Calculations on the gas-phase dissociation SnCl2(thf)⁺ → SnCl(thf)⁺ + Cl (thf: tetrahydrofuran) with ωB97M-V//ωB97X-D3(BJ) (remark: not checked against measurements) yield a dissociation energy D_0 of 1.49 eV.
With r²SCAN+rVV10, we obtain for Si2Cl6 adsorbed on dried amorphous SiO2, with strained, exposed Si and 1.4 free OH per nm² (coverage 0.69 per nm², intact) (remark: one small patch, and a learned potential made the glass; the surface is metastable, as it has a lower form; at best metastable, as a reacted form is lower in r2SCAN+rVV10) a closest nonbonded contact between adsorbate Cl and surface H of 2.64 Å, a largest change in Si-Si bond length on adsorption of 0.026 Å and a largest-magnitude change in Si-Cl bond length on adsorption (signed) of 0.018 Å.
With scalar-relativistic r²SCAN, we obtain for a neutral I atom interacting with a neutral Hf atom in vacuum (lowest-energy state found, with respect to the isolated atoms) (remark: not checked against measurements) a V(r = 0.9 Å) of 460.6 eV and a V(r = 1 Å) of 296.7 eV.
With HSE06 (relaxed in HSE06), we obtain for interstitial H in amorphous In-Ga-Zn-O with an In:Ga:Zn atomic ratio of 1:3:2 (averaged over sites) (remark: a learned potential made the glass; not checked against measurements; in r2SCAN it would probably ionise first at some sites; a larger cell would probably lower r2SCAN's barrier at some sites) a lowest activation energy for one-step transfer of H from metal to oxygen forming OH, charge -1 of 1.10 eV.
With r²SCAN, we obtain for wurtzite GaN with Sc on 29.2% of the cation sites (stress-free, one quasi-random Ga34Sc14N48 cell, single domain) (remark: not checked against measurements) an elastic stiffness coefficient c11 (Voigt notation) of 292 GPa, an elastic stiffness coefficient c12 (Voigt notation) of 137 GPa, an elastic stiffness coefficient c13 (Voigt notation) of 119 GPa, an elastic stiffness coefficient c33 (Voigt notation) of 257 GPa and an elastic stiffness coefficient c44 (Voigt notation) of 79 GPa.
Calculations on the reaction Ru(EtCp)* → Ru* + (EtCp)* on Al-terminated RuAl(100) with rev-vdW-DF2 (remark: this method missed its lab check; no saddle, and the path may rise further) yield a ΔE_max of the proposed path vs. adsorbed reactant of 1.68 eV.
Calculations on the loss of one H atom from adsorbed CH2CH to the Ru(10-11) surface, leaving C2H2* and H* with harmonic transition-state theory on rev-vdW-DF2 (remark: this method missed its lab check on barriers) yield a log10 of the forward rate constant in s⁻¹ at 200 °C of 13.0, a log10 of the forward rate constant in s⁻¹ at 300 °C of 13.1, a log10 of the forward rate constant in s⁻¹ at 400 °C of 13.1 and a log10 of the reverse rate coefficient in s⁻¹ per surface site at 300 °C, for unit coverages of the reacting species of 6.3.
With r²SCAN on rescaled PBEsol geometries, we obtain for cleavage fracture along a (0001) sheet of N_i defects in cobalt (Co) (P63/mmc) (4.78 N atoms/nm² (1 per 4 primitive surface cells), charge-neutral supercell, cleaved between atomic layers 1.98 Å apart) (remark: not checked against measurements) an E_seg per N atom (bulk → relaxed cleavage surface, negative values weaken cohesion) of -0.74 eV, a relative change in relaxed cleavage energy compared with the pristine crystal of -12.9 % and a relaxed work of separation W_sep (both surfaces combined) of 3.82 J/m^2.
With scalar-relativistic LDA, we obtain for a neutral Ne atom interacting with a neutral V atom in vacuum (lowest-energy state found, with respect to the isolated atoms) (remark: not checked against measurements) a V(r = 1.5 Å) of 4.039 eV, a V(r = 1.6 Å) of 2.327 eV, a V(r = 1.8 Å) of 0.700 eV, a V(r = 2 Å) of 0.168 eV, a V(r = 2.2 Å) of 0.014 eV and a V(r = 2.4 Å) of -0.027 eV.
With HISS, we obtain for an Al atom occupying a Zn lattice site adjacent to an O vacancy (Al_Zn–V_O) in IGZO (InGaZnO4) (P2/m) (cation-ordered structure, O site coordinated by 2 Ga + 2 Zn, average distance 2.03 Å, total magnetic moment 1 μB for q = +2 and 0 μB for q = +1, metastable configuration for q = +2) (remark: one charge is never the lowest (negative U); the pair isn't bound at some charges) an offset ΔQ of the potential energy curve minima for charge states +2 and +1 of 5.29 amu^½ Å and a largest shift in atomic position between the relaxed +2 and +1 charge states of 0.29 Å.
Calculations on interstitial H near the interface of HfO2 on Si(001) (7.9 Å into the Si from interface 2, the lower (001) face of Si against HfO2, bonded to 2 Si at charge +1, bonded to 1 Si at charge -1, Fermi level at the VBM of Si, against H2 molecules) with r²SCAN (remark: one site in one model; not checked against measurements) yield a formation energy for a defect charge of 0 of 1.62 eV and a formation energy for a defect charge of -1 of 2.19 eV.
Calculations on wurtzite GaN with Y on 16.7% of the cation sites ((0001) film at -2% biaxial strain, one quasi-random Ga40Y8N48 cell) with r²SCAN+rVV10 (remark: not checked against measurements) yield a piezoelectrically stiffened longitudinal sound velocity along the c axis of 7.38 km s⁻¹.
Calculations on F in place of one Ta atom 3.3 Å below the N-terminated ε-TaN(10-11) surface (F relaxes off the site) with rev-vdW-DF2 yield a height of the fluorine atom over the uppermost atoms of the pristine surface of -4.33 Å, a F displacement from the ideal lattice site of 1.66 Å, a d_min(F–Ta) of 2.08 Å, a d_min(F–N) of 2.35 Å, a Bader net atomic charge Q(F) of -0.72 e and a maximal displacement magnitude among host atoms of 0.31 Å.
Calculations on a shorted capacitor of tetragonal (P4mm) BaTiO3 (001) between Co-ended CoAl(001) electrodes (16 cation planes thick, ending in TiO2 below and BaO above, CsCl-type CoAl strained to fit the film, abrupt single-domain model) with spin-polarized r²SCAN+rVV10 on geometries relaxed without spin (remark: not checked against measurements) yield an energy difference between polarization states (up minus down) of 0.10 J/m^2.
Calculations on Lu–Si vacancy pair in lutetium monosilicide (LuSi) (Cmcm) with r²SCAN (remark: not checked against measurements; a lower path may exist) yield a ΔVm (b axis) of 5.0 Å3, an attempt frequency for hops along the b axis (Vineyard theory) of 4.8 THz and an absolute value of the imaginary vibrational frequency of the transition state for the hop along b of 1.5 THz.
With optB88-vdW//r²SCAN+rVV10, we obtain for the reaction SiMe(NMe2)3 → SiMe(NMe2)2* + NMe2* (SiMe(NMe2)3 = tris(dimethylamino)(methyl)silane) on pristine Cu(111) (cell footprint 0.88 nm²) (remark: not checked against measurements) a ΔE, separated reactants → adsorbed products, annealed surface of -0.24 eV.